First-principles data

a (110)-oriented MgZrZn2 surface (space group Fm-3m, #225) (20.7 Å slab) was studied in GAM, where its average DOS within approximately ±0.2 eV of the Fermi level equals 0.429 states/eV per atom.
Within SCAN, a (010)-oriented LiMgInO3 surface (space group Imm2, #44) (6.4 Å slab) is found to have an electron affinity χ of 2.9 eV.
A neutral B interstitial defect in Ti5Se8 (space group C2/m, #12) (26 atoms per supercell) was studied in v2-sregTM, where its average DOS within approximately ±0.4 eV of the Fermi level equals 0.641 states/eV per atom.
a (110)-oriented La8Ag2Al surface (space group C2/m, #12) (4.9 Å slab) was studied in GGA-PBEsol, where its surface energy γ equals 0.9 J/m^2.